CsNa2Sb (Fm-3m) was studied in r2SCAN+rVV10, where its volume equals 32.0 Å³ per atom.
HfSe2Cl2 (C2/m) was studied in r2SCAN+rVV10, where its static dielectric constant equals 8.2.
Zr2SeS2 (C2/m) (wavelength: 633, thickness: 200) was studied in PBEsol, from the optical spectrum, where its plasma energy of the free electrons equals 3.93 eV.
Within r²SCAN, Ra2MgF6 (P-3m1) is found to have a static dielectric constant of 11.5.
Within r²SCAN, Na3BaNiGe (P4/nmm) is found to have a formation energy of -0.26 eV per atom.
Within r²SCAN, AgPd3O3 (Pmm2) is found to have a volume of 13.3 Å³ per atom.
Within r²SCAN, Sc2AsS (R-3m) is found to have a formation energy of -1.87 eV per atom.
GaNbCl7 (Immm) was studied in r2SCAN+D4, where its formation energy equals -1.49 eV per atom.